Calculated properties

Crystal	Space group	Case	Theory	Remark	Result
diffusion of the O self-interstitial along the (111) twin boundary in monoclinic HfO2	-	charge state q = -2	DD-PBE0	the same calculation in r2SCAN missed its lab check; no finite-size charge correction; the two grains differ in potential	migration energy along [1-10] 1.78 eV; E_a for in-plane migration perpendicular to [1-10] 1.92 eV; lowest-direction migration energy relative to bulk 1.54 eV
the aqueous equilibrium [Sn(H2PO4)(H2O)4]⁺ + H2PO4⁻ ⇌ [Sn(H2PO4)2(H2O)] + 3 H2O	-	ligand, in any protonation state: phosphate	ωB97M-V/SMD//B3LYP-D4 with 12 explicit outer waters	this method missed its lab check; the method's mean absolute error on like measurements is 2.5 log units	binding constant expressed as log10 K at 25 °C -0.1; ΔG° of reaction at 25 °C 0.5 kJ mol⁻¹
beta-gallium(III) oxide	C2/m	substitutional Be on the Ga site complexed with substitutional F on the O site (BeGa–FO), q = 0, sites: Ga (4 O at 1.84–1.87 Å) and O (3 Ga at 1.84–1.94 Å)	r2SCAN meta-GGA	such values missed their lab check, which had only other elements	initial-state chemical shift of the Ga 2p binding energy with respect to the defect-free host, averaged over 2 atoms located 2.8 Å from the center of the defect 0.25 eV; initial-state chemical shift of the Ga 2p binding energy with respect to the defect-free host, averaged over 2 atoms located 3.0 Å from the center of the defect -0.08 eV
amorphous InGaZnO4 with 6.9 OH per nm²	-	etch step *Zn + *OH + HF(g) + NH3(g) → *Zn-F + H2O(g) + NH3(g) (HF turning OH into H2O, with NH3 as the proton's relay, with its F going to Zn), 1.16 nm² cell	r2SCAN+rVV10	one patch of a glass that a learned potential made; the saddle covers only a later part of the step; the surface is metastable, as it has a lower form	Zn-F separation at the saddle point (bond formed in the reaction) 1.93 Å; N-H separation at the saddle point (bond formed in the reaction) 1.03 Å; O-H separation at the saddle point (bond formed in the reaction) 1.17 Å; fluorine-hydrogen distance in the transition-state geometry, for the bond that breaks 1.73 Å; nitrogen-hydrogen distance in the transition-state geometry, for the bond that breaks 1.34 Å; oxygen-indium distance in the transition-state geometry, for the bond that breaks 2.13 Å
ZrO2:Ti (Pca2₁, Ti on 12.5% of cation sites)	-	(111) film, -2% biaxial strain, one Zr28Ti4O64 SQS	r2SCAN+rVV10	-	mean polar shift of the anions from ideal fluorite positions 0.303 Å; mean of the two in-plane normal stresses (positive in tension) -7.7 GPa
strontia	Fm-3m	cleavage on the (111) plane, split across an interplanar gap of 1.49 Å, exposing strontium on one face and oxygen on the opposite face	r2SCAN meta-GGA	may depend on the slab's thickness; on a k-mesh that may miss the band edges	computed electronic band gap (cleaved without relaxation, surfaces far apart) 0.00 eV
bare Co(0001)	-	Cl atom (bonded to Ti, and to 2 Co of the surface; one of 2 alike) of intact adsorbed TiCl4, coverage 1.19 per nm²	r2SCAN ΔSCF on r2SCAN+rVV10 geometries	its lab check passed, but had no case like this	Cl 2p3/2 core-level binding energy (CLBE, Fermi-level reference, aligned to one measured peak) 198.94 eV
the gas-phase dissociation MnCp(CO)2(N2)⁻ (in loosely held pieces) → MnCp(CO)(N2)⁻ + CO	-	-	ωB97M-V//ωB97X-D3(BJ)	not checked against measurements; the double hybrid and the other functionals disagree; spin-contaminated	energy of dissociation at 0 K 1.34 eV
H:Si(111) surface	-	reaction SnCl2(g) + H* → SnHCl2* (insertion in a surface bond) at a surface Si atom, simulation cell of area 1.15 nm²	rev-vdW-DF2//r2SCAN+rVV10	not checked against measurements	E_ads before reaction (negative = bound) -0.47 eV; ΔE_rxn (separated reactants → product) -0.28 eV
w-aluminum nitride	-	substitutional Au on the Al site (AuAl), charge +1, spin 3/2, about C3v symmetry, nucleus: Al with 4 N at 1.87 to 1.89 Å, 3.17 Å from the atom with the most spin, mean of 6 alike	HSE06 hybrid DFT	the isotropic part lacks core polarization	smallest-magnitude principal component of A(²⁷Al) -2.83 MHz; intermediate-magnitude principal value of the ²⁷Al hyperfine tensor -4.04 MHz; largest-magnitude principal value of the ²⁷Al hyperfine tensor -4.29 MHz
amorphous In2O3	-	In atom (bonded to 5 O; 3.30 Å from the defect) at an O vacancy holding two H (charge 0; as two H on metals; the missing O was bonded to 4 In; nearest metals In at 2.1 Å, In at 2.2 Å, In at 2.4 Å, In at 2.9 Å and In at 3.9 Å)	r2SCAN meta-GGA	not checked against measurements; a learned potential made the glass; with the core hole its sign may differ	In 1s binding energy shift in the initial-state approximation, relative to the In mean in the pristine film -0.02 eV; defect-induced initial-state shift in the In 1s binding energy of the same atom 0.09 eV
Si3N4(0001) (beta phase) with surface concentrations of 6.0 × 10¹⁴ F/cm² and 6.0 × 10¹⁴ NH/cm²	-	ligand transfer F* + SOCl2 → Cl* + SOFCl, which hands Cl to a top Si atom (originally bonded to 3 N and 1 F), cell area 1.50 nm²	r2SCAN+rVV10	not checked against measurements	reactant adsorption energy before reaction (negative means binding) -0.48 eV; ΔE_r from isolated reactants to desorbed products 0.61 eV; ΔE from separated reactants to adsorbed products, prior to desorption 0.29 eV; ΔE_des of the gaseous product 0.32 eV
Mg3CdTe4	P-43m	interstitial P, an ordered alloy, in the growth that favours it most, with chemical potentials relative to the elements of -0.01 eV for P	r2SCAN+rVV10 with HSE06 band edges	a lower state may be missing; not checked against measurements	E_f(q = +2, E_F = E_VBM) 1.26 eV; E_f(q = +1, E_F = E_VBM) 1.40 eV; E_f(q = -1, E_F = E_VBM) 3.98 eV; E_f(q = -2, E_F = E_VBM) 7.55 eV; E_f(q = -3, E_F = E_VBM) 10.03 eV
aqueous Si-N bond scission in Si(NHSiH3)2(OH)-NHSiH3 (a cluster representing silicon nitride) by H3PO4 in the presence of H3O⁺	-	3 additional explicit waters, 1 M preassociated etchant, second alternative path, associative mechanism	LC-ωPBE-D3(BJ)/SMD//B3LYP-D4	this method missed its lab check; ωB97M-V's Si-N barriers are far below those from measured etch rates	Gibbs free energy barrier at 25 °C (largest rise from the reactants or any preceding minimum) 48.2 kJ mol⁻¹
silicon carbide	P6_3mc	Sc on Si's site at the Si core of the basal 90° Shockley partial, 4H polytype, Burgers vector 1/3⟨1-100⟩, line along ⟨11-20⟩, glide plane (0001), core structure: glide set, with the single-period reconstruction, one defect per 12.3 Å of line	HSE06 on r2SCAN geometries	the same calculation in r2SCAN missed its lab check in Si; the clean core has a lower form, which was corrected for	E_b to the dislocation (E_b > 0 attractive), E_F at midgap, q_core = 0, q_bulk = -1 1.35 eV; defect–dislocation interaction energy at defect charge q = 0, with attraction counted as positive 2.54 eV; defect–dislocation interaction energy at defect charge q = -1, with attraction counted as positive 1.28 eV
rock-salt magnesia	-	substitutional B on the Mg site complexed with substitutional N on the O site (BMg–NO), charge +1, spin 1/2, about Cs symmetry, nucleus: O with 6 Mg at 2.08 to 2.18 Å, 2.93 Å from the atom with the most spin, mean of 2 alike	r2SCAN on HSE06 geometries	this charge is never the stable one	¹⁷O quadrupole coupling constant -0.94 MHz; spin-up minus spin-down electron count in the atom's Voronoi cell 0.051 electrons
bare Pd(111)	-	ordered monolayer of the amine C6H7N (R-NH2 → RNH2*, R = phenyl), 4.36 molecules per nm², 2 per cell	optB88-vdW on rev-vdW-DF2 geometries	not checked against measurements; r2SCAN+rVV10's magnetism here may be an artefact; noisy by about 0.05 eV	bare-substrate work function 5.58 eV
the gas-phase dissociative electron attachment e⁻ + GeMe3(OSiH3) → GeMe2(OSiH3)⁻ + CH3	-	-	CCSD(T)//ωB97X-D3(BJ)	not checked against measurements	thermochemical reaction threshold ΔE(0 K) 1.62 eV
scandium trialuminide	Pm-3m	L1_2 structure, at 4 GPa hydrostatic pressure, uniaxial tension along [111], other stresses relaxed, stress and strain measured from the pressurized state	r2SCAN meta-GGA	-	ΔH at tensile strain ε = 15% 178.4 meV atom⁻¹
β-ZrF4 (-111) surface	-	reaction Zr(NMe2)* + F* + Ga(NMe2)3(g) → Zr(NMe2)2* + GaF(NMe2)2(g) at a top Zr atom (originally bonded to 6 F), cell area 1.80 nm²	HSE06-D3(BJ)//r2SCAN+rVV10	not checked against measurements; a state may be metastable	ΔE_uptake of the ligand 0.52 eV
hydroxylated α-cristobalite SiO2(101) (single silanols, 4.9 OH/nm²)	-	band of the Si-O stretch of OH bonded to Si (3 modes per cell) at the reacting site after the step O-HfCl3* + MeNH2 → O-HfCl2(NHMe)* + HCl (earlier: HfCl4 binds at O-H and loses Cl as HCl), simulation cell of 1.6 nm²	r2SCAN+rVV10	such values missed their lab check in r2SCAN+rVV10; the product may have lower forms	intensity-weighted mean harmonic frequency 967 1/cm; harmonic wavenumber ν̃ of the deuterated analogue (D instead of H) 954 1/cm
CH2CHCH2 loss from Mo(CH2CHCH2)4* to give Mo(CH2CHCH2)3* and CH2CHCH2* on Mo(110) with a pre-existing adlayer of 2.9 CH2CHCH2 per nm²	-	A = 1.75 nm²	RPBE//rev-vdW-DF2	the layer rearranges into a higher form than its reference, and a lower one may exist; the search may have missed a lower arrangement of the layer; any barrier to entering the layer is left out; no saddle, and the path may rise further	E_max of the proposed path vs. gas-phase reactant 1.21 eV
MnCl2(10-14)	-	reaction Mn(CH3CN)* + 2 Cl* → Mn vacancy + MnCl2(CH3CN)(g) at a top Mn atom (originally bonded to 5 Cl), 1.58 nm² cell	HSE06-D3(BJ)//r2SCAN+rVV10	not checked against measurements	desorption energy of the etching product 2.99 eV
GaN with dual cation substitution by Ca (8.33%) and Hf (8.33%) in the layered-hexagonal (h-BN-type) phase, layers held planar	-	film constrained in plane to the (0001) net of the wurtzite phase, equibiaxial strain +2%, alloy modeled by one Ga40Ca4Hf4N48 SQS	r2SCAN meta-GGA	not checked against measurements	a 3.335 Å; c 4.856 Å
amorphous In-Zn oxide (In:Zn = 1:5)	-	O atom (bonded to 4 Zn; 2.72 Å from the defect) at an O vacancy holding two H (charge 0; as two H on metals; the missing O was bonded to 4 Zn; nearest metals Zn at 1.7 Å, Zn at 2.0 Å, Zn at 2.1 Å, Zn at 2.6 Å and In at 3.1 Å)	r2SCAN meta-GGA	such values missed their lab check; a learned potential made the glass	¹⁷O quadrupolar coupling constant C_Q -2.13 MHz; asymmetry parameter of the nuclear quadrupole interaction 0.70
cubic gallium(III) arsenide	-	substitutional Be on the Ga site complexed with substitutional O on the As site (BeGa–OAs), spin-1/2 center with charge -1, near-Cs symmetry	HSE06 hybrid DFT	this charge is never the stable one	total spin population on the As atoms 0.30 electrons; total spin population on the Be atoms 0.01 electrons; total spin population on the Ga atoms 0.60 electrons; total spin population on the O atoms 0.08 electrons
gaseous HfC20H40O5 in the saturated vapor over solid Hf2(thd)2(OiPr)6	-	molecular crystal (P-1, 1 f.u. per primitive cell), disordered crystal modelled with a single ordered arrangement	rev-vdW-DF2	this method missed its lab check on differences between like compounds; melting and decomposition are ignored; this method overstates metal-organics' vapor pressures, on average over tenfold; a very soft mode may overstate the entropy and pressure; this functional's sublimation energies depend on the pseudopotentials	gas-phase mole fraction at the 1 Torr saturation temperature 0.61
heavily Sn-doped InAlP2 (P-4m2) with 6.25% substitution on the Al sublattice (6.8×10²⁰ cm⁻³)	-	atomically ordered alloy, neutral dopants on a regular lattice, r2SCAN cell of the dopant-free crystal, SOC off	r2SCAN meta-GGA	not checked against measurements; its carriers are neither clearly free nor bound	computed majority-channel Sn s gap-level centroid, E − E_VBM 1.79 eV; computed lower band edge of the majority-spin Sn s defect band within the gap, above E_V 1.65 eV; computed E_top of the majority-spin Sn s gap level − E_VBM 1.88 eV; majority-spin in-gap Sn s level occupation 95 %; share on Sn of the majority-spin Sn s level in the gap 29 %
cubic diamond (carbon)	-	S on a lattice site (SC), charge +1, spin 1/2, about C3v symmetry, nucleus: C with 3 C at 1.52 to 1.53 Å and 1 S at 1.82 Å, 1.82 Å from the atom with the most spin	PBEsol on HSE06 geometries	-	¹³C Fermi contact term a 173 MHz; dipolar ¹³C hyperfine coupling constant T (A∥ = a_iso + 2T) 14.4 MHz; spin-up minus spin-down electron count in the atom's Voronoi cell 0.127 electrons
the reaction Ni(CH2CHCH2)(Cp)* → Ni(Cp)* + CH2CHCH2* on Ni-terminated δ-Ni2Si(100) (axes b < a < c) precovered with 22.9 Ni per nm²	-	1.05 nm² cell	rev-vdW-DF2	this method missed its lab check on clean surfaces' barriers; the barrier may be too high, as the path starts above the reactants' lowest state; the program warned about an electronic state; no saddle was found on the path; the clean surface's value is doubtful	difference in the proposed energy profile's maximum, precovered minus clean surface, with the gas phase as energy zero -0.60 eV
single scandium adatom on suspended monolayer HfS2 (1T polytype) without defects	-	-	HSE06+rVV10 on r2SCAN+rVV10 geometries	not checked against measurements; assumes that the spin changes freely	trans-sheet penetration energy barrier measured from the as-landed position 3.27 eV
α-gallium(III) nitride	-	substitutional Be on the Ga site complexed with substitutional P on the N site (BeGa–PN), in the q = -1 charge state	r2SCAN meta-GGA	-	Ga Bader charge averaged over 2 atoms located 3.6 Å from the center of the defect 1.61 e; Ga Bader charge averaged over 2 atoms located 3.8 Å from the center of the defect 1.60 e